Relaxed structures from a DFT study of SiH3SiH2SiH2 adsorbed on Co/Si-terminated CoSi(100) precovered with 4.3 PF3 per nm²

They can include metastable forms and reference structures, such as a clean host or a free molecule. Learned potentials proposed many of the starting structures, and made any amorphous part.

A slab (Co48F15H7P5Si51), relaxed in rev-vdW-DF2 with the first 48 atoms held:
126
Lattice="12.4992 0 0 -3.1248 9.3744 0 0 0 27.5" pbc="T T F"
Co 0 2.219 6
Co 6.25 2.219 6
Co 3.125 5.344 6
Co 9.374 5.344 6
Co 0 8.469 6
Co 6.25 8.469 6
Si 0.983 0 6.055
Si 7.232 0 6.055
Si 4.107 3.125 6.055
Si 10.357 3.125 6.055
Si 0.983 6.25 6.055
Si 7.232 6.25 6.055
Si 4.687 0.58 6.874
Si 10.937 0.58 6.874
Co 2.468 1.562 6.929
Co 8.718 1.562 6.929
Si 1.562 3.704 6.874
Si 7.812 3.704 6.874
Co -0.657 4.687 6.929
Co 5.593 4.687 6.929
Si -1.562 6.829 6.874
Si 4.687 6.829 6.874
Co 2.468 7.812 6.929
Co 8.718 7.812 6.929
Co 4.687 2.468 8.21
Co 10.937 2.468 8.21
Co 1.562 5.593 8.21
Co 7.812 5.593 8.21
Co -1.562 8.718 8.21
Co 4.687 8.718 8.21
Si 0.58 1.562 8.264
Si 6.829 1.562 8.264
Si 3.704 4.687 8.264
Si 9.954 4.687 8.264
Si 0.58 7.812 8.264
Si 6.829 7.812 8.264
Co 5.344 0 9.138
Co 11.594 0 9.138
Si 3.125 0.983 9.084
Si 9.374 0.983 9.084
Co 2.219 3.125 9.138
Co 8.469 3.125 9.138
Si 0 4.107 9.084
Si 6.25 4.107 9.084
Co -0.906 6.25 9.138
Co 5.344 6.25 9.138
Si 3.125 7.232 9.084
Si 9.374 7.232 9.084
Co 0.016 2.223 10.423
Co 6.26 2.217 10.418
Co 3.137 5.345 10.414
Co 9.387 5.344 10.418
Co 0.016 8.477 10.416
Co 6.271 8.478 10.419
Si 0.995 0.007 10.504
Si 7.232 0.009 10.479
Si 4.111 3.114 10.496
Si 10.358 3.133 10.486
Si 0.981 6.263 10.482
Si 7.242 6.254 10.49
Si 10.959 0.573 11.291
Co 8.71 1.562 11.342
Si 1.575 3.704 11.28
Si 7.821 3.683 11.302
Co -0.674 4.693 11.339
Co 5.589 4.693 11.334
Si -1.551 6.81 11.306
Si 4.709 6.818 11.283
Co 2.477 7.795 11.328
Co 8.717 7.821 11.339
Si 4.686 0.536 11.352
Co 2.464 1.56 11.387
Co 4.709 2.43 12.598
Co 10.965 2.449 12.59
Co 1.592 5.591 12.575
Co 7.851 5.553 12.601
Co -1.511 8.669 12.604
Co 4.747 8.692 12.566
Si 3.726 4.648 12.83
Si 0.6 1.51 12.866
Si 6.826 1.481 12.859
Si 9.948 4.598 12.89
Si 0.59 7.741 12.894
Si 6.864 7.749 12.856
Si 9.462 0.868 13.416
Si 0.08 4.009 13.402
Si 6.293 4.008 13.431
Si 3.231 7.111 13.425
Si 9.433 7.149 13.428
Co 2.212 3.1 13.515
Co 5.376 6.146 13.547
Co 2.315 9.17 13.516
Si 3.131 0.968 13.623
Co 8.451 2.952 13.577
Co -0.938 6.072 13.609
Co 8.493 9.274 13.56
H 2.642 9.271 15.058
P 2.566 3.462 15.509
Si 1.009 9.341 15.477
P 11.954 0.243 15.576
P 8.244 2.799 15.627
P 5.651 6.558 15.553
H 0.41 7.987 15.64
P -1.155 5.792 15.656
F 4.052 3.309 16.034
F 11.885 1.739 16.072
F 10.998 4.321 16.147
F 2.311 4.921 16.065
F 7.109 6.489 16.146
F 5.286 8.018 16.054
F 6.89 2.157 16.163
F -2.253 9.277 16.191
F 10.152 6.514 16.412
F 9.209 1.919 16.518
F 8.218 4.075 16.554
F 1.865 2.684 16.691
F 4.93 5.775 16.716
F 7.953 8.986 16.721
F -0.045 6.054 16.751
Si 4.42 0.573 17.742
H 4.872 1.96 18.032
H 2.593 7.048 17.975
H 3.049 0.367 18.306
H 4.182 8.833 18.453
Si 2.78 8.366 18.649
H 2.513 8.21 20.11

A slab (Co48F15H7P5Si51), relaxed in rev-vdW-DF2 with the first 48 atoms held:
126
Lattice="12.4992 0 0 -3.1248 9.3744 0 0 0 27.5" pbc="T T F"
Co 0 2.219 6
Co 6.25 2.219 6
Co 3.125 5.344 6
Co 9.374 5.344 6
Co 0 8.469 6
Co 6.25 8.469 6
Si 0.983 0 6.055
Si 7.232 0 6.055
Si 4.107 3.125 6.055
Si 10.357 3.125 6.055
Si 0.983 6.25 6.055
Si 7.232 6.25 6.055
Si 4.687 0.58 6.874
Si 10.937 0.58 6.874
Co 2.468 1.562 6.929
Co 8.718 1.562 6.929
Si 1.562 3.704 6.874
Si 7.812 3.704 6.874
Co -0.657 4.687 6.929
Co 5.593 4.687 6.929
Si -1.562 6.829 6.874
Si 4.687 6.829 6.874
Co 2.468 7.812 6.929
Co 8.718 7.812 6.929
Co 4.687 2.468 8.21
Co 10.937 2.468 8.21
Co 1.562 5.593 8.21
Co 7.812 5.593 8.21
Co -1.562 8.718 8.21
Co 4.687 8.718 8.21
Si 0.58 1.562 8.264
Si 6.829 1.562 8.264
Si 3.704 4.687 8.264
Si 9.954 4.687 8.264
Si 0.58 7.812 8.264
Si 6.829 7.812 8.264
Co 5.344 0 9.138
Co 11.594 0 9.138
Si 3.125 0.983 9.084
Si 9.374 0.983 9.084
Co 2.219 3.125 9.138
Co 8.469 3.125 9.138
Si 0 4.107 9.084
Si 6.25 4.107 9.084
Co -0.906 6.25 9.138
Co 5.344 6.25 9.138
Si 3.125 7.232 9.084
Si 9.374 7.232 9.084
Co 0.016 2.222 10.42
Co 6.258 2.215 10.415
Co 3.139 5.347 10.416
Co 9.387 5.351 10.426
Co 0.015 8.472 10.424
Co 6.264 8.473 10.419
Si 0.985 0.009 10.491
Si 4.107 3.126 10.486
Si 10.362 3.131 10.492
Si 0.994 6.255 10.5
Si 7.229 6.255 10.493
Si 4.112 9.373 10.492
Si 4.707 0.562 11.297
Si 10.953 0.562 11.301
Co 2.457 1.565 11.345
Co 8.712 1.569 11.337
Si 1.581 3.694 11.302
Si 7.814 3.69 11.3
Co -0.657 4.696 11.339
Co 5.6 4.657 11.315
Si -1.542 6.823 11.291
Si 4.699 6.801 11.302
Co 8.71 7.813 11.346
Co 2.465 7.809 11.365
Co 4.725 2.442 12.589
Co 10.981 2.434 12.601
Co 1.624 5.566 12.618
Co 7.847 5.57 12.597
Co -1.525 8.695 12.598
Co 4.727 8.697 12.591
Si 0.587 1.485 12.902
Si 6.848 1.513 12.862
Si 3.733 4.615 12.903
Si 9.975 4.624 12.852
Si 0.608 7.748 12.88
Si 6.842 7.736 12.902
Si 3.204 0.878 13.419
Si 9.433 0.889 13.429
Si 0.062 4.022 13.417
Si 9.458 7.121 13.417
Co 8.495 3.013 13.55
Si 6.32 4.032 13.472
Co 5.362 6.11 13.458
Si 3.245 7.136 13.499
Co 2.217 2.984 13.565
Co -0.888 6.141 13.561
Co 8.464 9.224 13.575
Co 2.247 9.269 13.565
P 5.581 0.348 15.578
P 2.193 3.105 15.627
P 8.823 3.367 15.559
P -0.59 6.477 15.583
P 8.49 9.208 15.644
Si 5.056 6.647 15.655
H 3.572 6.929 15.911
H 5.667 7.992 15.91
F 5.325 1.857 15.994
F 10.285 3.181 16.125
F 8.574 4.839 16.081
F -0.885 7.932 16.126
F 0.87 6.32 16.168
F 6.973 0.201 16.297
F 3.033 4.242 16.336
F 0.271 0.577 16.417
F 0.818 3.393 16.362
F 8.578 7.829 16.421
F 10.41 0.441 16.47
F 2.654 1.91 16.548
F 8.061 2.618 16.713
F -1.346 5.692 16.716
F 1.576 9.048 16.695
H 5.608 3.965 17.478
Si 5.626 5.451 17.612
H 7 5.878 18.022
H 2.689 5.759 18.803
Si 4.058 6.221 19.18
H 4.076 7.716 19.169
H 4.37 5.748 20.563

A slab (Co48F15H7P5Si51), relaxed in rev-vdW-DF2 with the first 48 atoms held:
126
Lattice="12.4992 0 0 -3.1248 9.3744 0 0 0 27.5" pbc="T T F"
Co 0 2.219 6
Co 6.25 2.219 6
Co 3.125 5.344 6
Co 9.374 5.344 6
Co 0 8.469 6
Co 6.25 8.469 6
Si 0.983 0 6.055
Si 7.232 0 6.055
Si 4.107 3.125 6.055
Si 10.357 3.125 6.055
Si 0.983 6.25 6.055
Si 7.232 6.25 6.055
Si 4.687 0.58 6.874
Si 10.937 0.58 6.874
Co 2.468 1.562 6.929
Co 8.718 1.562 6.929
Si 1.562 3.704 6.874
Si 7.812 3.704 6.874
Co -0.657 4.687 6.929
Co 5.593 4.687 6.929
Si -1.562 6.829 6.874
Si 4.687 6.829 6.874
Co 2.468 7.812 6.929
Co 8.718 7.812 6.929
Co 4.687 2.468 8.21
Co 10.937 2.468 8.21
Co 1.562 5.593 8.21
Co 7.812 5.593 8.21
Co -1.562 8.718 8.21
Co 4.687 8.718 8.21
Si 0.58 1.562 8.264
Si 6.829 1.562 8.264
Si 3.704 4.687 8.264
Si 9.954 4.687 8.264
Si 0.58 7.812 8.264
Si 6.829 7.812 8.264
Co 5.344 0 9.138
Co 11.594 0 9.138
Si 3.125 0.983 9.084
Si 9.374 0.983 9.084
Co 2.219 3.125 9.138
Co 8.469 3.125 9.138
Si 0 4.107 9.084
Si 6.25 4.107 9.084
Co -0.906 6.25 9.138
Co 5.344 6.25 9.138
Si 3.125 7.232 9.084
Si 9.374 7.232 9.084
Co 0.014 2.23 10.42
Co 6.267 2.221 10.419
Co 3.136 5.342 10.415
Co 9.392 5.35 10.424
Co 0.011 8.466 10.422
Co 6.265 8.472 10.416
Si 0.982 0.012 10.481
Si 7.243 0.002 10.488
Si 4.107 3.132 10.486
Si 10.369 3.137 10.5
Si 0.982 6.237 10.501
Si 7.235 6.261 10.487
Si 4.715 0.565 11.277
Si 10.951 0.571 11.3
Co 2.468 1.561 11.331
Co 8.716 1.57 11.339
Si 1.568 3.672 11.33
Si 7.831 3.699 11.283
Co 5.579 4.684 11.337
Si -1.552 6.824 11.301
Si 4.705 6.805 11.296
Co 2.471 7.808 11.331
Co 8.701 7.823 11.342
Co -0.654 4.676 11.399
Co 4.74 2.433 12.585
Co 10.981 2.437 12.607
Co 1.585 5.537 12.6
Co 7.838 5.571 12.586
Co -1.537 8.742 12.579
Co 4.732 8.675 12.595
Si 0.592 7.755 12.829
Si 0.583 1.511 12.9
Si 6.856 1.484 12.866
Si 3.706 4.599 12.896
Si 9.971 4.647 12.855
Si 6.84 7.73 12.904
Si 3.234 0.844 13.388
Si 9.438 0.888 13.421
Si 6.331 3.99 13.401
Si 3.188 7.104 13.409
Si 9.444 7.159 13.428
Co 8.484 3.009 13.534
Co -0.947 6.249 13.507
Co 2.255 9.235 13.531
Co 2.278 2.929 13.573
Si 0.068 3.994 13.613
Co 5.346 6.086 13.566
Co 8.458 9.244 13.572
H -0.83 6.776 15.013
P 8.749 3.303 15.548
Si -0.083 5.385 15.544
P 2.516 2.775 15.624
P 5.392 6.085 15.634
P 2.545 9.358 15.566
P 8.521 9.363 15.632
H 1.342 5.814 15.716
F 8.639 4.788 16.086
F 10.162 2.976 16.185
F 3.976 9.048 16.166
F -0.037 1.156 16.316
F 2.69 1.333 16.279
F 5.46 1.358 16.305
F 3.786 3.439 16.282
F 5.96 4.847 16.439
F 4.039 6.238 16.444
F 6.221 7.183 16.406
F 10.314 0.208 16.454
F 9.114 8.178 16.502
F 1.696 8.459 16.55
F 7.874 2.606 16.655
F 1.482 3.306 16.706
Si -0.924 5.277 17.756
H 10.151 5.706 17.844
H -0.799 3.879 18.264
H 1.856 6.45 18.81
H 0.084 8.126 18.777
Si 0.408 6.699 19.069
H 0.115 6.424 20.508

A slab (Co48F15H7P5Si51), relaxed in rev-vdW-DF2 with the first 48 atoms held:
126
Lattice="12.4992 0 0 -3.1248 9.3744 0 0 0 27.5" pbc="T T F"
Co 0 2.219 6
Co 6.25 2.219 6
Co 3.125 5.344 6
Co 9.374 5.344 6
Co 0 8.469 6
Co 6.25 8.469 6
Si 0.983 0 6.055
Si 7.232 0 6.055
Si 4.107 3.125 6.055
Si 10.357 3.125 6.055
Si 0.983 6.25 6.055
Si 7.232 6.25 6.055
Si 4.687 0.58 6.874
Si 10.937 0.58 6.874
Co 2.468 1.562 6.929
Co 8.718 1.562 6.929
Si 1.562 3.704 6.874
Si 7.812 3.704 6.874
Co -0.657 4.687 6.929
Co 5.593 4.687 6.929
Si -1.562 6.829 6.874
Si 4.687 6.829 6.874
Co 2.468 7.812 6.929
Co 8.718 7.812 6.929
Co 4.687 2.468 8.21
Co 10.937 2.468 8.21
Co 1.562 5.593 8.21
Co 7.812 5.593 8.21
Co -1.562 8.718 8.21
Co 4.687 8.718 8.21
Si 0.58 1.562 8.264
Si 6.829 1.562 8.264
Si 3.704 4.687 8.264
Si 9.954 4.687 8.264
Si 0.58 7.812 8.264
Si 6.829 7.812 8.264
Co 5.344 0 9.138
Co 11.594 0 9.138
Si 3.125 0.983 9.084
Si 9.374 0.983 9.084
Co 2.219 3.125 9.138
Co 8.469 3.125 9.138
Si 0 4.107 9.084
Si 6.25 4.107 9.084
Co -0.906 6.25 9.138
Co 5.344 6.25 9.138
Si 3.125 7.232 9.084
Si 9.374 7.232 9.084
Co 0.011 2.233 10.425
Co 6.271 2.218 10.416
Co 3.135 5.344 10.415
Co 9.394 5.344 10.419
Co 0.014 8.464 10.419
Co 6.262 8.477 10.42
Si 0.985 0.014 10.477
Si 7.239 0.008 10.49
Si 4.111 3.129 10.486
Si 10.366 3.138 10.506
Si 0.978 6.237 10.501
Si 7.24 6.256 10.484
Si 4.716 0.555 11.288
Si 10.954 0.581 11.298
Co 2.469 1.567 11.33
Si 1.569 3.679 11.325
Si 7.83 3.687 11.292
Co 5.579 4.689 11.33
Si -1.557 6.817 11.299
Si 4.704 6.817 11.284
Co 2.467 7.802 11.336
Co 8.701 7.827 11.334
Co 8.717 1.565 11.351
Co -0.654 4.67 11.405
Co 4.749 2.421 12.58
Co 10.98 2.445 12.621
Co 1.582 5.54 12.6
Co 7.845 5.56 12.581
Co -1.536 8.738 12.569
Co 4.723 8.687 12.597
Si 0.575 7.746 12.835
Si 0.596 1.528 12.891
Si 6.843 1.465 12.903
Si 3.722 4.613 12.875
Si 9.963 4.627 12.876
Si 6.85 7.748 12.861
Si 3.211 0.854 13.394
Si 9.458 0.878 13.432
Si 6.313 4.01 13.402
Si 3.208 7.088 13.401
Si 9.427 7.163 13.424
Co 5.371 6.127 13.54
Co -0.98 6.238 13.495
Co 2.313 2.964 13.562
Co 8.458 2.977 13.555
Si 0.094 3.991 13.641
Co 2.226 9.19 13.565
Co 8.482 9.263 13.565
H -1.018 6.695 15.027
Si -0.13 5.39 15.546
P 11.913 0.102 15.599
P 2.751 2.974 15.585
P 8.463 3.103 15.607
P 5.659 6.414 15.563
P 2.234 9.08 15.63
H 1.217 6.004 15.68
F 4.265 2.749 16
F 11.946 1.57 16.192
F 7.11 6.203 16.158
F 5.403 7.857 16.154
F -2.365 8.942 16.235
F 9.257 4.307 16.261
F 7.113 3.316 16.403
F 2.711 7.766 16.385
F 0.861 9.222 16.408
F 6.212 0.718 16.488
F 9.048 1.951 16.52
F 2.512 4.235 16.508
F 2.115 1.923 16.575
F 4.873 5.6 16.658
F 7.816 8.865 16.676
Si -0.907 5.187 17.773
H 10.325 5.959 17.955
H -1.142 3.755 18.128
H 0.889 7.584 18.816
H 2.07 5.46 18.939
Si 0.755 6.134 19.139
H 0.345 5.995 20.568

A slab (Co48F15H7P5Si51), relaxed in rev-vdW-DF2 with the first 48 atoms held:
126
Lattice="12.4992 0 0 -3.1248 9.3744 0 0 0 27.5" pbc="T T F"
Co 0 2.219 6
Co 6.25 2.219 6
Co 3.125 5.344 6
Co 9.374 5.344 6
Co 0 8.469 6
Co 6.25 8.469 6
Si 0.983 0 6.055
Si 7.232 0 6.055
Si 4.107 3.125 6.055
Si 10.357 3.125 6.055
Si 0.983 6.25 6.055
Si 7.232 6.25 6.055
Si 4.687 0.58 6.874
Si 10.937 0.58 6.874
Co 2.468 1.562 6.929
Co 8.718 1.562 6.929
Si 1.562 3.704 6.874
Si 7.812 3.704 6.874
Co -0.657 4.687 6.929
Co 5.593 4.687 6.929
Si -1.562 6.829 6.874
Si 4.687 6.829 6.874
Co 2.468 7.812 6.929
Co 8.718 7.812 6.929
Co 4.687 2.468 8.21
Co 10.937 2.468 8.21
Co 1.562 5.593 8.21
Co 7.812 5.593 8.21
Co -1.562 8.718 8.21
Co 4.687 8.718 8.21
Si 0.58 1.562 8.264
Si 6.829 1.562 8.264
Si 3.704 4.687 8.264
Si 9.954 4.687 8.264
Si 0.58 7.812 8.264
Si 6.829 7.812 8.264
Co 5.344 0 9.138
Co 11.594 0 9.138
Si 3.125 0.983 9.084
Si 9.374 0.983 9.084
Co 2.219 3.125 9.138
Co 8.469 3.125 9.138
Si 0 4.107 9.084
Si 6.25 4.107 9.084
Co -0.906 6.25 9.138
Co 5.344 6.25 9.138
Si 3.125 7.232 9.084
Si 9.374 7.232 9.084
Co 0.013 2.226 10.414
Co 6.261 2.224 10.421
Co 3.141 5.35 10.423
Co 9.391 5.344 10.42
Co 0.012 8.465 10.417
Co 6.26 8.469 10.422
Si 0.987 0.001 10.485
Si 7.231 0.009 10.496
Si 4.109 3.128 10.499
Si 10.363 3.132 10.493
Si 0.987 6.253 10.489
Si 7.237 6.251 10.489
Si 4.692 0.56 11.309
Si 10.951 0.571 11.287
Co 2.472 1.546 11.315
Co 8.703 1.567 11.344
Si 1.579 3.685 11.301
Si 7.824 3.687 11.301
Si -1.543 6.809 11.298
Si 4.709 6.816 11.298
Co 2.465 7.814 11.341
Co 8.714 7.814 11.334
Co -0.656 4.68 11.362
Co 5.588 4.685 11.357
Co 4.729 2.431 12.604
Co 10.985 2.437 12.589
Co 1.602 5.582 12.587
Co 7.86 5.563 12.593
Co -1.524 8.689 12.594
Co 4.724 8.694 12.607
Si 0.61 1.509 12.862
Si 6.84 1.488 12.915
Si 3.722 4.628 12.903
Si 9.976 4.615 12.871
Si 6.847 7.749 12.853
Si 0.589 7.751 12.869
Si 9.446 0.888 13.413
Si 6.334 4.007 13.448
Si 3.211 7.119 13.424
Si 9.445 7.138 13.42
Si 3.167 0.919 13.459
Co 2.242 3.019 13.49
Si 0.124 4.008 13.48
Co 8.482 9.256 13.533
Co 8.491 3.002 13.573
Co -0.891 6.12 13.556
Co 5.384 6.127 13.567
Co 2.211 9.224 13.568
P 11.704 0.171 15.576
P 8.821 3.234 15.604
Si 2.946 3.548 15.632
P -0.768 6.366 15.604
P 5.711 6.423 15.598
P 2.236 9.229 15.637
H 4.401 3.191 15.795
H 2.938 5.047 15.815
F 7.158 6.891 16.041
F -0.137 1.513 16.083
F 10.323 3.322 16.095
F -0.546 7.835 16.145
F 8.281 4.534 16.311
F 10.365 0.281 16.414
F 6.578 0.478 16.407
F 4.223 0.601 16.443
F 0.36 5.654 16.446
F 4.917 7.559 16.351
F 2.17 7.862 16.429
F -1.98 6.007 16.543
F 9.343 8.57 16.547
F 8.331 2.217 16.692
F 5.548 5.301 16.69
Si 2.044 2.809 17.685
H 2.011 1.323 17.827
H 0.674 3.35 17.941
H 4.933 3.172 18.966
H 3.608 5.205 19.084
Si 3.568 3.719 19.228
H 3.176 3.383 20.631

A slab (Co48F15H7P5Si51), relaxed in rev-vdW-DF2 with the first 48 atoms held:
126
Lattice="12.4992 0 0 -3.1248 9.3744 0 0 0 27.5" pbc="T T F"
Co 0 2.219 6
Co 6.25 2.219 6
Co 3.125 5.344 6
Co 9.374 5.344 6
Co 0 8.469 6
Co 6.25 8.469 6
Si 0.983 0 6.055
Si 7.232 0 6.055
Si 4.107 3.125 6.055
Si 10.357 3.125 6.055
Si 0.983 6.25 6.055
Si 7.232 6.25 6.055
Si 4.687 0.58 6.874
Si 10.937 0.58 6.874
Co 2.468 1.562 6.929
Co 8.718 1.562 6.929
Si 1.562 3.704 6.874
Si 7.812 3.704 6.874
Co -0.657 4.687 6.929
Co 5.593 4.687 6.929
Si -1.562 6.829 6.874
Si 4.687 6.829 6.874
Co 2.468 7.812 6.929
Co 8.718 7.812 6.929
Co 4.687 2.468 8.21
Co 10.937 2.468 8.21
Co 1.562 5.593 8.21
Co 7.812 5.593 8.21
Co -1.562 8.718 8.21
Co 4.687 8.718 8.21
Si 0.58 1.562 8.264
Si 6.829 1.562 8.264
Si 3.704 4.687 8.264
Si 9.954 4.687 8.264
Si 0.58 7.812 8.264
Si 6.829 7.812 8.264
Co 5.344 0 9.138
Co 11.594 0 9.138
Si 3.125 0.983 9.084
Si 9.374 0.983 9.084
Co 2.219 3.125 9.138
Co 8.469 3.125 9.138
Si 0 4.107 9.084
Si 6.25 4.107 9.084
Co -0.906 6.25 9.138
Co 5.344 6.25 9.138
Si 3.125 7.232 9.084
Si 9.374 7.232 9.084
Co -0.004 2.212 10.426
Co 6.273 2.195 10.435
Co 3.145 5.349 10.416
Co 9.38 5.345 10.43
Co 0.02 8.467 10.417
Si 4.12 3.126 10.468
Si 10.356 3.134 10.509
Si 0.98 6.261 10.463
Si 7.227 6.257 10.493
Co 6.22 8.469 10.462
Si -2.132 9.37 10.464
Si 4.111 9.362 10.536
Si 4.706 0.557 11.301
Si 10.933 0.594 11.286
Co 2.503 1.559 11.31
Si 1.575 3.686 11.28
Si 7.823 3.705 11.305
Co 5.596 4.674 11.265
Si -1.557 6.813 11.293
Si 4.691 6.874 11.317
Co 2.51 7.793 11.304
Co 8.691 7.832 11.326
Co 8.725 1.558 11.406
Co -0.687 4.678 11.37
Co 1.555 5.563 12.535
Co 4.72 2.474 12.592
Co 7.837 5.606 12.612
Co -1.524 8.698 12.559
Si 0.676 1.48 12.707
Co 11.046 2.453 12.746
Si 3.707 4.631 12.816
Si 0.594 7.787 12.83
Si 6.823 1.581 12.866
Si 9.958 4.68 12.898
Si 6.884 7.755 12.89
Co 4.746 8.78 13.188
Si 6.261 4.078 13.377
Co 5.285 6.182 13.386
Si 3.104 7.033 13.385
Si 9.43 7.187 13.437
Co 2.181 9.299 13.417
Si 3.218 0.891 13.465
Si 9.468 0.999 13.479
Co 2.264 2.994 13.515
Si 0.072 4.087 13.489
Co -0.929 6.228 13.546
Co 8.512 9.308 13.504
Co 8.445 3.095 13.591
H 2.799 3.433 14.872
Si 11.62 1.625 14.971
H -0.876 6.836 14.968
H 8.723 9.242 15.048
P 4.555 8.734 15.239
Si 1.062 2.876 15.385
Si -0.27 5.314 15.536
P 8.182 3.457 15.612
F 4.781 7.377 16.044
F 3.195 9.146 15.952
H 10.665 1.682 16.106
F 7.805 4.942 16.052
F 8.621 0.226 16.194
H 0.981 5.822 16.171
F 6.962 2.732 16.346
H -1.277 4.914 16.562
H 1.428 3.171 16.81
F 9.229 3.234 16.779
P 2.384 0.129 16.914
F -1.716 8.236 16.891
P 4.505 4.369 16.994
F 0.621 8.704 17.083
F 4.172 2.916 17.574
F 3.228 5.123 17.58
P 7.703 7.782 17.831
F 5.537 4.813 18.118
F 8.287 9.215 18.238
F 2.171 0.536 18.428
F 8.641 6.898 18.764
F 6.423 7.811 18.774
